Simulation summary

Formula; Symmetry; Case; Method; Result
Sc3Zr3MnAs2; P31m; neutral Zr interstitial, 27-atom cell; hybrid DFT (HSE06); DOS near EF (about ±0.4 eV) 0.614 states/eV per atom
Al3AgTi; R3m, No. 160; -; DFT (r2SCAN); "unit cell dimension a 2.890 Å; c 33.96 Å"
In3ZnAsTe4; P1, No. 1; -; hybrid DFT (HSE06); "calculated maximum gap around the Fermi energy 1.490 eV; calculated HOMO-LUMO energy gap ΔEHL 1.490 eV"
SrGe2P2; R-3m, No. 166; -; optB88-vdW; DOS near EF (about ±0.4 eV) 0.090 states/eV per atom